Calculated properties

Q: What does r2SCAN+rVV10 give for orthorhombic PdSe₂ [Pbca] (at 300 kelvin)?
A: The cubic force at classical thermal amplitudes (% of harmonic) is 17, the 4ph percentage of the scattering rate of heat-carrying modes is 14 and the 100 × κC/(κP + κC) is 1.

Q: What does r²SCAN give for GaRhS3 [Pnma] (at 300 K)?
A: The cutoff frequency for 50% of the phonon heat transport is 60 cm^-1 and the cutoff frequency for 90% of the phonon heat transport is 128 cm^-1.

Q: What does r²SCAN give for D022 Mn₃Ge?
A: The mean CLTE (100 K) is 12.7 ppm/K, the mean CLTE (200 K) is 19.6 ppm/K, the mean CLTE (300 K) is 22.0 ppm/K, the mean CLTE (400 K) is 23.0 ppm/K and the mean CLTE (500 K) is 24.0 ppm/K.

Task: estimate the r²SCAN result for Zn2NI [Pnma] (at 300 K).
Answer: lattice thermal conductivity (κl) along [100] 1.6 W m⁻¹ K⁻¹, b-axis lattice thermal conductivity 1.9 W m⁻¹ K⁻¹ and phonon thermal conductivity parallel to c 1.4 W m⁻¹ K⁻¹

Q: What does r²SCAN give for rhombohedral V₂AlC [R3m]?
A: The Tc (μ* = 0.10) is 1.2 K and the Tc (μ* = 0.16) is 0.15 K.

Q: What does r2SCAN+SOC give for free carriers (electrons) in tetragonal Bi₂Cu₂O₂TeS [P4mm] (remark: The undoped crystal's own electrons and holes change the coefficient by 10 μV/K or more up to 10¹⁹ per cm³ at 300 K, up to 10²⁰ at 600 K and up to 10²⁰ at 900 K, and the second set's often at heavier doping and lower temperature too. Those values, of which some even have their sign reversed, hang on the gap, and on giving electrons and holes the same relaxation time. r2SCAN usually makes a gap too narrow. HSE06 gives these bands a gap of 0.27 eV)?
A: The S (900 K, doping 1e+18 cm⁻³) is 4 μV K⁻¹, the S (900 K, doping 1e+19 cm⁻³) is -2 μV K⁻¹, the S (900 K, doping 1e+20 cm⁻³) is -54 μV K⁻¹ and the S (900 K, doping 1e+21 cm⁻³) is -96 μV K⁻¹.

Task: estimate the r2SCAN and HSE06 result for triclinic Sr₃Fe₃N₅ [P1̄].
Answer: ε_inf 7.12, ε_ionic 11.1, refractive index n 2.67, Δn 0.195, electronic zero-frequency reflectivity R(0) 0.207 and electronic polarisability 26.1 Å³ per formula unit

Q: What does r²SCAN give for tetragonal IrAl₄Ge [I4₁/amd]?
A: The TCR at 300 K is 0.39 % per K, the 77 K resistivity is 2.1 micro-ohm cm, the 300 K resistivity of a 8 nm line along the most conductive of the three axes is 43 micro-ohm cm, the current-weighted MFP at 300 K is 11 nm, the Drude relaxation time at 300 K is 12 fs and the electronic thermal conductivity κe at 300 K estimated using the Wiedemann-Franz law is 43 W m⁻¹ K⁻¹.

Task: estimate the r²SCAN result for LiUN2 [I41/amd] (at 300 K).
Answer: cutoff frequency for 50% of the phonon heat transport 49 cm^-1 and cutoff frequency for 90% of the phonon heat transport 145 cm^-1

Task: estimate the r²SCAN result for SrCu(TeO3)2 [C2/c].
Answer: maximum phonon wavenumber 806 cm^-1, highest long-wavelength LO phonon frequency ωLO 805 cm^-1, average phonon frequency 314 cm^-1, TD derived from the average phonon frequency 602 K, largest phonon band gap 76 cm^-1 and energy of zero-point lattice vibrations 58.4 meV atom⁻¹

Task: estimate the r²SCAN result for monoclinic Ba₂WO₃F₄ [Cc].
Answer: strongest infrared line wavenumber 648 cm^-1, maximum IR mode intensity 1683 km/mol, total integrated IR intensity 5625 km/mol and maximum polar-mode LO frequency ωLO 975 cm^-1

Task: estimate the r2SCAN+rVV10 result for tetragonal MgTe [P4₂/mnm].
Answer: shortest Mg–Te bond length 2.77 angstrom

Q: What does r²SCAN give for tetragonal SrMn₂P₂ [I4/mmm]?
A: The cell volume per atom is 19.8 Å³ per atom.

Task: estimate the r²SCAN result for rhombohedral Mn₃TiS₆ [R3] (remark: without LO-TO splitting).
Answer: highest phonon wavenumber at q = 0 (without LO–TO splitting) 328 cm^-1

Q: What does r²SCAN give for AgPdInO4 [Imma] (at 600 K)?
A: The cubic force at classical thermal amplitudes (% of harmonic) is 23, the 4ph percentage of the scattering rate of heat-carrying modes is 13 and the 100 × κC/(κP + κC) is 18.

Q: What does r2SCAN+SOC give for free carriers (electrons) in monoclinic YWN₃ [P2₁/m]?
A: The maximum power factor per unit relaxation time (PF/τ) at 300 K is 3.6 ×10¹⁰ W/(m K² s), the maximum power factor per unit relaxation time (PF/τ) at 600 K is 9.4 ×10¹⁰ W/(m K² s) and the maximum power factor per unit relaxation time (PF/τ) at 900 K is 15 ×10¹⁰ W/(m K² s).